Computed values

hybrid DFT (HSE06) predicts that HfGeZrTiO8 (space group P2) (remark: doubtful: it includes the strain energy of another functional's geometry) has an E_mix (ref. Hf2ZrTiO8 and Ge2ZrTiO8, both P2) of 7.359 meV/atom.